Computed values

A neutral missing nitrogen atom (V_N) (next to 3 Ge and 1 Si) in ordered Ge2.5Si0.5N4 (No. 216) (28-atom cell, from the pure elements) was studied in PBE+D3(BJ) (remark: doubtful: it includes the strain energy of another functional's geometry), where its formation energy equals 3.33 eV.

A neutral missing vanadium atom (Va_V) (site 2 of 2) in YInV2O8 (No. 82) (24-atom cell, from the pure elements) was studied in r2SCAN meta-GGA, where its formation energy equals 15.94 eV.

A neutral missing niobium atom (V_Nb) (site 1 of 2) in alpha-Nb2C (No. 62) (24-atom cell, C-rich) was studied in DFT (PBEsol), where its formation energy equals 4.14 eV.

Within DFT (PBEsol), a neutral Mo vacancy in V2TaMoC4 (C2/m) (32-atom cell, from the pure elements) is found to have a formation energy of 3.17 eV.

Within DFT (PBEsol), neutral antisite gallium on the arsenic sublattice (Ga_As) (site 1 of 6) in GaAl5As6 (No. 156) (48-atom cell, from the pure elements) (remark: doubtful: it includes the strain energy of another functional's geometry) is found to have a formation energy of 2.58 eV.

Within WC, neutral antisite silicon on the nickel sublattice (Si_Ni) (site 3 of 3) in VCo4Ni3Si4 (No. 6) (24-atom cell, from the pure elements) (remark: doubtful: it includes the strain energy of another functional's geometry) is found to have a formation energy of 0.41 eV.

A neutral S-on-Se antisite (next to 3 W) in W3MoS6Se2 (Cm) (36-atom cell, from the pure elements) was studied in PBE+D3(BJ), where its formation energy equals -0.60 eV.

A neutral missing sulfur atom (V_S) (next to 3 Hf) in HfNbS4 (No. 164) (24-atom cell, from the pure elements) was studied in r²SCAN+D3(BJ), where its formation energy equals 4.37 eV.